Calculated properties

## cluster of 3 W atoms on a WSe2 monolayer, minimum-energy surface-parallel geometry
r2SCAN+rVV10 results
minimum W–W distance within the cluster: 2.28 Å
d_min to surface Se: 2.61 Å
net atomic charge summed over the cluster, Bader method: 0.58 e
Hirshfeld net spin population N↑ − N↓ of the cluster: 1.5 μB
binding energy of the cluster to the surface, relative to the free cluster in the same frozen geometry (positive if bound): 2.45 eV

## 2-atom W nucleus on a substrate-free MoS2 monolayer with one S vacancy for every 16 top S sites, lowest-energy non-flat-lying structure
r2SCAN+rVV10 results
minimum W–W distance within the cluster: 2.22 Å
d_min to surface S: 2.34 Å
net atomic charge summed over the cluster, Bader method: 0.77 e
Hirshfeld net spin population N↑ − N↓ of the cluster: 1.4 μB
binding energy of the cluster to the surface, relative to the free cluster in the same frozen geometry (positive if bound): 2.51 eV

## W cluster with 2 atoms on θ-TaN(0001), the next N sites being fully occupied by NH, lowest-energy non-flat-lying structure
PBEsol results
remark: an idealized termination
minimum W–W distance within the cluster: 2.27 Å
d_min to surface N: 1.99 Å
net atomic charge summed over the cluster, Bader method: 0.89 e
Hirshfeld net spin population N↑ − N↓ of the cluster: 2.6 μB
binding energy of the cluster to the surface, relative to the free cluster in the same frozen geometry (positive if bound): 5.17 eV

## W_6 on 2D hexagonal BN (monolayer), lowest-energy non-flat-lying structure
r2SCAN+rVV10 results
minimum W–W distance within the cluster: 2.30 Å
d_min to surface N: 2.34 Å
net atomic charge summed over the cluster, Bader method: 0.65 e
Hirshfeld net spin population N↑ − N↓ of the cluster: 0.0 μB
binding energy of the cluster to the surface, relative to the free cluster in the same frozen geometry (positive if bound): 2.22 eV

## cluster of 5 W atoms on W(110), lowest-energy non-flat-lying structure
r2SCAN+rVV10 results
minimum W–W distance within the cluster: 2.41 Å
d_min to surface W: 2.54 Å
net atomic charge summed over the cluster, Bader method: -0.08 e
Hirshfeld net spin population N↑ − N↓ of the cluster: 0.3 μB
binding energy of the cluster to the surface, relative to the free cluster in the same frozen geometry (positive if bound): 19.23 eV

## W_2 supported on non-terminated Si(100) with a p(2×2) buckled-dimer structure, lowest-energy non-flat-lying structure
r2SCAN+rVV10 results
remark: may include a change of the surface itself; an atom lies within the surface
minimum W–W distance within the cluster: 2.26 Å
d_min to surface Si: 2.56 Å
net atomic charge summed over the cluster, Bader method: 0.74 e
Hirshfeld net spin population N↑ − N↓ of the cluster: 1.4 μB
binding energy of the cluster to the surface, relative to the free cluster in the same frozen geometry (positive if bound): 6.92 eV

## a 5-atom W cluster on α-cristobalite SiO2(101) with 4.9 Cl per nm², lowest heaped or upright form
r2SCAN+rVV10 results
minimum W–W distance within the cluster: 2.30 Å
d_min to surface Cl: 2.56 Å
net atomic charge summed over the cluster, Bader method: 0.12 e
Hirshfeld net spin population N↑ − N↓ of the cluster: 0.0 μB
binding energy of the cluster to the surface, relative to the free cluster in the same frozen geometry (positive if bound): 1.67 eV

## W_n cluster (n = 3) on a clean wurtzite ZnO(10-10) slab, lowest-energy non-flat-lying structure
r2SCAN+rVV10 results
minimum W–W distance within the cluster: 2.29 Å
d_min to surface O: 2.13 Å
net atomic charge summed over the cluster, Bader method: 1.55 e
Hirshfeld net spin population N↑ − N↓ of the cluster: 0.3 μB
binding energy of the cluster to the surface, relative to the free cluster in the same frozen geometry (positive if bound): 6.21 eV

## cluster of 2 W atoms on a MoTe2 monolayer, minimum-energy surface-parallel geometry
r2SCAN+rVV10 results
minimum W–W distance within the cluster: 2.14 Å
d_min to surface Te: 2.78 Å
net atomic charge summed over the cluster, Bader method: 0.32 e
Hirshfeld net spin population N↑ − N↓ of the cluster: 0.2 μB
binding energy of the cluster to the surface, relative to the free cluster in the same frozen geometry (positive if bound): 2.01 eV

## W4 cluster on Mo(110), minimum-energy surface-parallel geometry
r2SCAN+rVV10 results
minimum W–W distance within the cluster: 2.55 Å
d_min to surface Mo: 2.51 Å
net atomic charge summed over the cluster, Bader method: -0.49 e
Hirshfeld net spin population N↑ − N↓ of the cluster: 0.0 μB
binding energy of the cluster to the surface, relative to the free cluster in the same frozen geometry (positive if bound): 16.87 eV

## W4 cluster on Rh(111), lowest-energy non-flat-lying structure
PBEsol results
minimum W–W distance within the cluster: 2.45 Å
d_min to surface Rh: 2.44 Å
net atomic charge summed over the cluster, Bader method: 1.70 e
Hirshfeld net spin population N↑ − N↓ of the cluster: 0.0 μB
binding energy of the cluster to the surface, relative to the free cluster in the same frozen geometry (positive if bound): 14.32 eV

## cluster of 3 W atoms on bare CoSi2(111) ending in Si-Co-Si, lowest-energy non-flat-lying structure
r2SCAN+rVV10 results
minimum W–W distance within the cluster: 2.35 Å
d_min to surface Co: 2.44 Å
net atomic charge summed over the cluster, Bader method: 0.68 e
Hirshfeld net spin population N↑ − N↓ of the cluster: 0.7 μB
binding energy of the cluster to the surface, relative to the free cluster in the same frozen geometry (positive if bound): 8.01 eV